First-principles data

4H-SiC, scandium incorporated on the carbon sublattice, 4H structure, Sc relaxed to an interstitial-like position next to the vacant hexagonal carbon site, defect charge +1 / r²SCAN / smallest eigenvalue of the on-site force-constant matrix of Sc 20.9 eV/Å² / middle eigenvalue of the on-site force-constant matrix of Sc 29.3 eV/Å² / on-site IFC of Sc (stiffest axis) 33.1 eV/Å²
cubic diamond (C), scandium on a lattice site, net charge -1 e / GGA-PBEsol (remark: from a small supercell, whose images affect the defect strongly) / diagonal element of the isotropic on-site force-constant matrix of Sc 30.8 eV/Å²